First-principles data

DFT-PBEsol run on ordered Hg0.5Zn0.5Te [P3m1, trigonal], +1.5% uniaxial strain parallel to [0001] finished: energy relative to the unstrained cell = 1.444 meV/atom, uniaxial stress, positive in tension = 1.045 GPa
MACE-MPA-0 (machine-learned potential) run on ErZn5 intermetallic [P6/mmm, hexagonal], -1.5% uniaxial strain parallel to [0001] finished: energy relative to the unstrained cell = 1.693 meV/atom, uniaxial stress, positive in tension = -2.178 GPa
PET-OMat-S (machine-learned potential) run on lead silicide (PbSi2) [C2/m, monoclinic], -1.6% isotropic strain within the (001) plane finished: energy relative to the unstrained cell = 4.029 meV/atom, mean in-plane stress, positive in tension = -1.613 GPa
PBE+D3 run on β-BaCu2S2, +1% uniaxial strain parallel to [100] finished: energy relative to the unstrained cell = 0.687 meV/atom, uniaxial stress, positive in tension = 1.154 GPa
MACE-MPA-0 (machine-learned potential) run on V2CO [R-3m, rhombohedral], (0001)-plane biaxial strain: +2%, cell clamped out of plane finished: energy relative to the unstrained cell = 10.30 meV/atom, mean in-plane stress, positive in tension = 7.346 GPa
non-SCC DFTB+LJ (tight binding) run on MoS2, sheet, +3% uniaxial strain along a shortest lattice vector, other dimensions held finished: energy relative to the unstrained cell = 13.47 meV/atom, uniaxial stress, positive in tension = 4.537 N/m
DFT-PBE run on GeSi2O6 [C2, monoclinic], +1% uniaxial strain parallel to [010] finished: energy relative to the unstrained cell = 0.150 meV/atom, uniaxial stress, positive in tension = 0.690 GPa
GFN1-xTB (tight binding) run on titanium niobium carbide (Ti3NbC4) [P-43m, cubic], uniaxial ε_[110] = +2%, ε⊥ = 0 finished: energy relative to the unstrained cell = 3.422 meV/atom, uniaxial stress, positive in tension = 4.163 GPa
CHGNet 0.3.0 (machine-learned potential) run on HfTi2Nb3C5N [Cm, monoclinic], under +4.5% shear between [001] and [010] finished: energy relative to the unstrained cell = 7.376 meV/atom, shear stress = 4.812 GPa
DFT-r2SCAN run on ordered Sn0.75Si0.25 [P-4m2, tetragonal], +0.8% uniaxial strain parallel to [110] finished: energy relative to the unstrained cell = 0.313 meV/atom, uniaxial stress, positive in tension = 0.461 GPa
PET-MAD-S 1.6+D3(BJ) (machine-learned potential) run on ordered Zn0.5Hg0.5Se0.5Te0.5 [Pmm2, orthorhombic], (001)-plane biaxial strain: +4.5%, cell clamped out of plane finished: energy relative to the unstrained cell = 34.13 meV/atom, mean in-plane stress, positive in tension = 3.909 GPa
MACE-MPA-0+D3(BJ) (machine-learned potential) run on buetschliite (K2CaC2O6), +3% uniaxial strain parallel to [1-100] finished: energy relative to the unstrained cell = 3.961 meV/atom, uniaxial stress, positive in tension = 3.045 GPa
MACE-MPA-0+D3(BJ) (machine-learned potential) run on Ga6PAs5 [Cm], -0.75% biaxial strain in the (001) plane finished: energy relative to the unstrained cell = 1.299 meV/atom, mean in-plane stress, positive in tension = -1.253 GPa
CHGNet 0.3.0 (machine-learned potential) run on Mg5ZnO6 [C2/m], -1.2% uniaxial strain along [100] finished: energy relative to the unstrained cell = 0.722 meV/atom, uniaxial stress, positive in tension = -2.026 GPa
PET-OMat-S (machine-learned potential) run on chromium gallium arsenide (Cr2GaAs) [P2_1, monoclinic], under +2.25% shear between [100] and [010] finished: energy relative to the unstrained cell = 1.817 meV/atom, shear stress = 1.790 GPa
PET-OMAD-S+D3(BJ) (machine-learned potential) run on alpha-NaS [P-62m], +2.4% biaxial strain in the (0001) plane finished: energy relative to the unstrained cell = 5.279 meV/atom, mean in-plane stress, positive in tension = 1.608 GPa
PET-MAD-S 1.6 (machine-learned potential) run on Ba2ZrTiO6 [P4mm], +1% uniaxial strain along [100] finished: energy relative to the unstrained cell = 1.088 meV/atom, uniaxial stress, positive in tension = 2.470 GPa
PET-MAD-S 1.6 (machine-learned potential) run on SnGeSeTe, sheet, -1.6% uniaxial strain in its plane, at right angles to a shortest lattice vector (remark: doubtful: it relaxed to a cell whose proportions differ from the given one's by over 8%) finished: energy relative to the unstrained cell = 0.175 meV/atom, uniaxial stress, positive in tension = -0.111 N/m
DFT (LDA) run on YScIn2N4 [Cm], +2% biaxial strain in the (100) plane, other dimensions held finished: energy relative to the unstrained cell = 13.76 meV/atom, mean in-plane stress, positive in tension = 8.480 GPa
PET-OMAD-S (machine-learned potential) run on Cd3STe2 [I-4m2, tetragonal], -1% isotropic strain within the (100) plane finished: energy relative to the unstrained cell = 1.311 meV/atom, mean in-plane stress, positive in tension = -0.695 GPa
PET-OMat-S (machine-learned potential) run on β-Si3N4, uniaxial ε_[0001] = +3%, ε⊥ = 0 finished: energy relative to the unstrained cell = 14.32 meV/atom, uniaxial stress, positive in tension = 13.99 GPa
DFT-PBE run on Hf2ZrTi2N5 [Cm], +2.4% biaxial strain in the (010) plane (remark: doubtful) finished: energy relative to the unstrained cell = 20.43 meV/atom
DFT-PBEsol run on wurtzite GaN [P6_3mc, hexagonal], -1.5% isotropic strain within the (11-20) plane finished: energy relative to the unstrained cell = 6.970 meV/atom
PET-OMat-S (machine-learned potential) run on ordered NiGe0.25Si0.75 [R3, rhombohedral], -3% isotropic strain within the (10-10) plane finished: energy relative to the unstrained cell = 11.58 meV/atom, mean in-plane stress, positive in tension = -5.096 GPa
SevenNet-l3i5 (machine-learned potential) run on ordered Ge0.25Si0.75O2 [Pmmm, orthorhombic], under +0.75% shear between [001] and [100] finished: energy relative to the unstrained cell = 0.249 meV/atom, shear stress = 1.271 GPa
Stillinger-Weber (force field) run on ordered Cd0.25Zn0.75Te [Cm, monoclinic], -0.75% isotropic strain within the (001) plane finished: energy relative to the unstrained cell = 0.824 meV/atom, mean in-plane stress, positive in tension = -0.592 GPa
DFT-PBE run on GaAlP2 [P3m1], +2% uniaxial strain along [1-100], other dimensions held finished: energy relative to the unstrained cell = 3.834 meV/atom, uniaxial stress, positive in tension = 2.890 GPa
MACE-MPA-0+D3(BJ) (machine-learned potential) run on osmium tin oxide (OsSnO) [Pmn2_1, orthorhombic], +2.4% isotropic strain within the (001) plane finished: energy relative to the unstrained cell = 8.635 meV/atom, mean in-plane stress, positive in tension = 3.743 GPa
PET-OMat-S (machine-learned potential) run on ScIn3B3 [R3m], +4.5% biaxial strain in the (0001) plane, other dimensions held finished: energy relative to the unstrained cell = 36.49 meV/atom, mean in-plane stress, positive in tension = 5.005 GPa
GFN1-xTB (tight binding) run on Ga3PAs2 [P3m1], +1.5% shear strain between [0001] and [1-100] finished: energy relative to the unstrained cell = 0.457 meV/atom, shear stress = 0.419 GPa
DFT-PBEsol run on orthorhombic La2TiO5, +0.8% uniaxial strain parallel to [100] finished: energy relative to the unstrained cell = 0.342 meV/atom, uniaxial stress, positive in tension = 0.960 GPa
DFT-PBE run on Hg3Zn5Se8 [Pm], +2% biaxial strain in the (001) plane finished: energy relative to the unstrained cell = 5.634 meV/atom, mean in-plane stress, positive in tension = 1.736 GPa